Computed values

## Cd1 O2 Sn1, freestanding sheet
DFT (PBE) results
theoretical band gap E_g: 1.67 eV